Computed values

We ran r²SCAN+D3(BJ) on ordered Cs₀.₅K₀.₅PbBr₃ (Amm2) and found that its reciprocal of the direction-averaged inverse hole effective mass is 0.670 m_0 and its formation energy referenced to the Cmcm phases of CsPbBr₃ and KPbBr₃ is 1.446 meV per atom.

When a (110)-oriented film of ZnTi₂Ge₃ (film thickness ~8 Å, plane indexed on the ordered lattice, Mn replacing the outermost Ti atoms) is calculated with r²SCAN (remark: doubtful), the workfunction is 4.4 eV.

We ran r²SCAN on AgH₃NBr (P2₁/m) and found that its formation energy is -0.5 eV/atom.

When a neutral Hf antisite on the Ni site (Hf_Ni) in Ni₄HfSi₂ (P4₂/mnm) (calculated in a cell of 28 atoms) is calculated with mBEEF, the electronic density of states near the Fermi level (within about 0.4 eV) is 0.654 states/eV per atom.

We ran r²SCAN on a neutral U vacancy in UVC2 (Pnma) (32-atom cell) (remark: doubtful: the average over energy may be far from the value at the Fermi level itself, and can even change the other way) and found that its electronic density of states near the Fermi level (within about 0.4 eV) is 0.843 states/eV per atom.

We ran r²SCAN on Ag3AuHg2O8 (P-1) and found that its volume is 13 Å³/atom.

When N-site O (O_N) (next to 3 Ta and 3 Ti) in Al₂TaTi₃N₂ (P3m1) (1 of 8 replaced) is calculated with HSE06, the electronic density of states near the Fermi level (within about 0.4 eV) is 0.350 states/eV per atom.

We ran BEEF-vdW on the (0001) surface of CuNi₂Ge₄ (R-3m) (16.2 Å thick layer) and found that its electronic density of states near the Fermi level (within about 0.2 eV) is 0.453 states/eV per atom.

We ran r²SCAN on Al₄Co₃Pt (Im-3m) and found that its electronic density of states near the Fermi level (within about 0.4 eV) is 0.345 states/eV per atom, its spin polarization near EF is 28.06 % and its maximum spin magnetic moment on a single atom is 0.799 Bohr magnetons.

We ran r²SCAN on As-site S (S_As) (site 4 of 4) in Al₇P₃As₄ (P1) (1 of 8 replaced) and found that its lattice constant a is 3.967 angstrom, its lattice parameter b is 6.795 angstrom, its lattice parameter c is 11.72 angstrom, its average of the 4 shortest interatomic distances from the doping site is 2.438 angstrom and its relative change in mean atomic volume is -1.374 %.

We ran vdW-DF2 on S-site Cl (Cl_S) (next to 3 Mg and 1 Zn) in Zn₂MgS₃ (P6₃mc) (Cl doping level: 16.7%) and found that its calculated highest occupied to lowest unoccupied eigenvalue gap is 0.000 eV.

When the (001) surface of CaGeO₃ (C2/c) (10.7 Å thick layer) is calculated with HSE06, the ionization potential (IP) is 6.7 eV.